| Formula | Space group | Case | Method | Remark | Equilibrium activation energy of diffusion by Ta vacancies, from its most stable site (Ta-rich) [eV] | Equilibrium activation energy of diffusion by Ta vacancies, from its most stable site (C-rich) [eV] |
|---|---|---|---|---|---|---|
| trigonal tantalum carbide Ta2C | P-3m1 | Re solute, chemical-potential range limited by precipitation of the pure elements or by vacancies forming spontaneously, without other compounds as competing phases | PBEsol on r2SCAN geometries | the same calculation in r2SCAN missed its lab check; this route is in doubt | 9.57 | 8.57 |